{"compound": "double perovskite Ba2MnWO6", "space_group": "Fm-3m", "system": "(100) surface, ending in MnWO4 over O, from the bulk band edges", "method": "r²SCAN+U", "electron affinity [eV]": 3.1}
{"compound": "orthorhombic BaIn2Te2S2(0 0 1) surface", "space_group": "Cccm", "system": "half a plane of Ba termination above Te, from the bulk band edges", "method": "r²SCAN+rVV10", "electron affinity [eV]": 2.5}
{"compound": "monoclinic KCrF3(0 2 1) surface", "space_group": "C2/m", "system": "2 F termination above F, from the bulk band edges", "method": "HSE06", "electron affinity [eV]": 1.4}
{"compound": "monoclinic Cs3SbS4·H2O(1 0 0) surface", "space_group": "P21/c", "system": "S termination above Cs, from the bulk band edges", "method": "r²SCAN+rVV10", "electron affinity [eV]": 2.7}
{"compound": "Be2Sn2As3P", "space_group": "C2", "system": "(11-1) surface, ending in As over Sn, from the bulk band edges", "method": "r2SCAN", "electron affinity [eV]": 4.2}
{"compound": "CrF4", "space_group": "C2/c", "system": "(310) surface, ending in F over half a plane of F, F, half a plane of F, F, F, Cr2F, 2 F, half a plane of F, F, 2 Cr, 3 F, half a plane of F and F, from the bulk band edges", "method": "r²SCAN+U+rVV10", "electron affinity [eV]": 8.1}
{"compound": "monoclinic Ge2Se3S(4 0 -1) surface", "space_group": "Cm", "system": "Se termination above Se, from the bulk band edges", "method": "r²SCAN+rVV10", "electron affinity [eV]": 4.6}
{"compound": "rhombohedral V2Fe3Ge2(01-12) surface", "space_group": "R3m", "system": "half a plane of Fe termination above 2 Ge, from the bulk band edges", "method": "r2SCAN", "electron affinity [eV]": 4.5}
{"compound": "orthorhombic Cd3TeS2(0 1 0) surface", "space_group": "Fdd2", "system": "S termination above Cd2Te, from the bulk band edges", "method": "r²SCAN+rVV10", "electron affinity [eV]": 4.8}
{"compound": "monoclinic Be2Si2As3P(1 1 -1) surface", "space_group": "C2", "system": "BeAs termination above SiAs, from the bulk band edges", "method": "HSE06", "electron affinity [eV]": 4.0}
{"compound": "orthorhombic BaAl4S7(1 0 0) surface", "space_group": "Pmn21", "system": "BaS termination above AlS2, from the bulk band edges", "method": "HSE06", "electron affinity [eV]": 1.9}
{"compound": "orthorhombic Te2SeO7(1 1 0) surface", "space_group": "Pmn21", "system": "O termination above O and O, from the bulk band edges", "method": "r²SCAN+rVV10", "electron affinity [eV]": 4.0}
{"compound": "triclinic Bi14MoO24(1 1 2) surface", "space_group": "P1", "system": "BiO termination above Bi2O2 and Bi2O4, from the bulk band edges", "method": "HSE06", "electron affinity [eV]": 2.1}
{"compound": "HgBeSe2", "space_group": "I-42d", "system": "(110) surface, ending in Se over HgBe, from the bulk band edges", "method": "r2SCAN", "electron affinity [eV]": 4.4}
{"compound": "monoclinic SrCo3(P2O7)2(1 0 0) surface", "space_group": "P21/c", "system": "O (out of PO) termination above half a plane of Sr, P (out of PO) and O, from the bulk band edges", "method": "r²SCAN+U", "electron affinity [eV]": 3.2}
{"compound": "tetragonal BaZnPF(1 0 1) surface", "space_group": "P4/nmm", "system": "Ba termination above ZnF, from the bulk band edges", "method": "HSE06", "electron affinity [eV]": 1.4}
{"compound": "orthorhombic SrB4S7(1 1 0) surface", "space_group": "Pmn21", "system": "S termination above Sr, from the bulk band edges", "method": "r2SCAN", "electron affinity [eV]": 2.5}
{"compound": "cubic ErCu3Fe4O12(1 0 0) surface", "space_group": "Im-3", "system": "half a plane of Fe termination above 2 O, from the bulk band edges", "method": "r²SCAN+U", "remark": "4f levels left out", "electron affinity [eV]": 5.6}
{"compound": "RbMnCl3·2H2O", "space_group": "P-1", "system": "(011) surface, ending in Rb over Cl, from the bulk band edges", "method": "HSE06", "electron affinity [eV]": 1.4}
{"compound": "monoclinic CaFeF5(1 0 -4) surface", "space_group": "P21/c", "system": "2 F termination above CaFeF, from the bulk band edges", "method": "r²SCAN+U", "electron affinity [eV]": 4.5}
{"compound": "LiNbO3-type NiTiO3(11-20) surface", "system": "O termination above O and O, from the bulk band edges", "method": "r²SCAN+U", "electron affinity [eV]": 3.7}
{"compound": "cubic RuSeS(1 1 1) surface", "space_group": "P213", "system": "3 Se termination above S, from the bulk band edges", "method": "HSE06", "electron affinity [eV]": 5.5}
{"compound": "olivine-type CaYGaO4(3 0 1) surface", "space_group": "Pnma", "system": "O termination above O and Ga, from the bulk band edges", "method": "r2SCAN", "electron affinity [eV]": 2.3}
{"compound": "monoclinic Ge2SeS3(4 0 -1) surface", "space_group": "Cm", "system": "S termination above S, from the bulk band edges", "method": "r²SCAN+rVV10", "electron affinity [eV]": 4.7}
{"compound": "cubic TaRuAs(1 1 0) surface", "space_group": "F-43m", "system": "TaRuAs termination above TaRuAs, from the bulk band edges", "method": "r2SCAN", "electron affinity [eV]": 3.4}
{"compound": "monoclinic AgCoF5(1 1 0) surface", "space_group": "C2/c", "system": "half a plane of F termination above F and F, from the bulk band edges", "method": "r²SCAN+U", "electron affinity [eV]": 8.4}
{"compound": "rhombohedral NaAsF6(01-12) surface", "system": "F termination above 2 F, from the bulk band edges", "method": "r2SCAN", "electron affinity [eV]": 3.8}
{"compound": "tetragonal Ca3Al2O6(1 0 3) surface", "space_group": "I4/mmm", "system": "O termination above Ca, from the bulk band edges", "method": "HSE06", "electron affinity [eV]": 1.9}
{"compound": "tetragonal NaMgAs(1 0 0) surface", "space_group": "P4/nmm", "system": "half a plane of NaMgAs termination above NaMgAs, from the bulk band edges", "method": "HSE06", "electron affinity [eV]": 2.7}
{"compound": "monoclinic Ba3Se4I2(1 1 0) surface", "space_group": "C2/c", "system": "Ba termination above Se and I, from the bulk band edges", "method": "HSE06", "electron affinity [eV]": 2.0}
{"compound": "BaLaAgSe2S", "space_group": "Cmcm", "system": "(130) surface, ending in Ag over BaS, from the bulk band edges", "method": "r²SCAN+rVV10", "electron affinity [eV]": 2.7}
{"compound": "NiIrF6", "space_group": "P-31c", "system": "(0001) surface, ending in half a plane of Ni over 3 F, from the bulk band edges", "method": "HSE06", "electron affinity [eV]": 8.3}